Simulation summary

Calculations on amorphous HfO2 after F-for-OH substitution at 3.3 nm⁻², from an initial OH coverage of 6.7 nm⁻² (cell area 1.20 nm²) with r2SCAN+rVV10 (remark: a rebuilt layer, which a real surface needn't reach; from a provisional projection; one patch of a glass that a learned potential made) yield a bond-averaged F-Hf ICOHP for added F atoms with Hf coordination number 1 of -6.49 eV and an average F–Hf ICOBI of added F atoms coordinated to 1 Hf of 0.73.